Calculated properties

Sr2TiN2Br2 (I4/mmm), uniaxially strained by -0.8% along [001]
functional: GGA-PBE
ΔE vs. the undeformed cell: 0.033 meV/atom
uniaxial tensile stress (negative in compression): -0.067 GPa